Q: What does r²SCAN give for a dilute Cu dopant in hexagonal Zr$_5$Pb$_3$S (#193) (remark: it replaces S)?
A: The enthalpy of solution at saturation is -0.39 eV and the misfit volume ΔV is -0.5 Å³ per solute atom.

Task: estimate the r2SCAN+rVV10 result for the (110) surface of Ag3CuIn4Te8 (P-4) (ending in AgCuIn2Te4 over Te, from the bulk band edges).
Answer: ionization potential (IP) 5.10 eV